First-principles data

With r2SCAN with spin-orbit coupling, we obtain for CuBe₂GaTe₄ (copper beryllium gallium telluride) (I4̄) a r²SCAN-calculated overall uniaxial share of spin polarisation at the conduction band edge of 50 % and a valley splitting at the valence band maximum (r2SCAN) of 0.000 meV.
Calculations on S₂SbTeTl₃ (P2₁2₁2₁) with r2SCAN with spin-orbit coupling yield a r²SCAN-calculated overall uniaxial share of spin polarisation at the conduction band edge of 100 % and a valley splitting at the valence band maximum (r2SCAN) of 0.000 meV.
Calculations on sulvanite Cu₃NbTe₄ with r2SCAN with spin-orbit coupling yield a r²SCAN-calculated overall uniaxial share of spin polarisation at the conduction band edge of 33 % and a valley splitting at the valence band maximum (r2SCAN) of 0.000 meV.
Calculations on Be₂PoTe (P3m1) with r2SCAN with spin-orbit coupling yield a r²SCAN-calculated overall uniaxial share of spin polarisation at the conduction band edge of 48 % and a valley splitting at the valence band maximum (r2SCAN) of 0.000 meV.
With r2SCAN with spin-orbit coupling, we obtain for AgCuAl2Te4 (P-4m2) a r²SCAN-calculated overall uniaxial share of spin polarisation at the conduction band edge of 50 % and a valley splitting at the valence band maximum (r2SCAN) of 0.000 meV.